{"compound": "VW2C2Si", "space_group": "#8", "method": "LDA", "remark": "doubtful: it includes the strain energy of another functional's geometry", "ΔEf [eV per atom]": 0.05}